First-principles data

the transfer of one hydrogen atom from CH3CH(CH3)OH* to the surface, leaving CH3CH(CH2)OH*, on Ru(0001) initially covered with 1.9 EtCp groups/nm² (1.59 nm² cell) was studied in harmonic transition-state theory on r2SCAN+rVV10//rev-vdW-DF2 (remark: the same calculation in rev-vdW-DF2 missed its lab check on clean surfaces' barriers; any barrier to entering the layer is left out; may be too fast, as any rise to the separated fragments isn't counted), where its decadic logarithm of the reactive sticking coefficient at 300 °C in the absence of blocking by the layer equals -2.9.
HCOOH(ads) → COOH(ads) + H(ads) on Mo(110) at a Br precoverage of 5.3 nm⁻² (1.12 nm² cell) was studied in harmonic transition-state theory on RPBE//rev-vdW-DF2 (remark: the barrier may be too high, as the path starts above the reactants' lowest state; the layer rearranges into a higher form than its reference, and a lower one may exist; any barrier to entering the layer is left out), where its decadic logarithm of the reactive sticking coefficient at 300 °C in the absence of blocking by the layer equals -7.6.
C2H4* → CH2CH* + H* on Rh(111) precovered with 4.0 CH/nm² (1.01 nm² cell) was studied in harmonic transition-state theory on RPBE//rev-vdW-DF2 (remark: any barrier to entering the layer is left out), where its decadic logarithm of the reactive sticking coefficient at 300 °C in the absence of blocking by the layer equals -5.2.
Within harmonic transition-state theory on rev-vdW-DF2, the reaction Ir(EtCp)(cod)* → Ir(cyclo[CCH2CH2CHCHCH2CH2CH])(EtCp)* + H* on Ir(111) precovered with 3.7 NH per nm² (1.61 nm² cell, cod: 1,5-cyclooctadiene) (remark: this method missed its lab check on clean surfaces' barriers; the search may have missed a lower arrangement of the layer; any barrier to entering the layer is left out; may be too fast, as any rise to the separated fragments isn't counted) is found to have a decadic logarithm of the reactive sticking coefficient at 300 °C in the absence of blocking by the layer of -0.3.
the reaction Cu(iPr-amd)* → Cu* + iPr-amd* on Al-terminated θ-CuAl2(001) precovered with 21.9 Cu per nm² (1.83 nm² cell, iPr-amd: N,N'-diisopropylacetamidinate) was studied in harmonic transition-state theory on rev-vdW-DF2 (remark: this method missed its lab check on clean surfaces' barriers; the saddle has no imaginary mode on a rigid slab; the surface itself rearranges; counts from the reactant's rearranged layer; the layer is metastable; may be too fast, as any rise to the separated fragments isn't counted), where its log10 of the reactive sticking coefficient at 300 °C equals 0.0.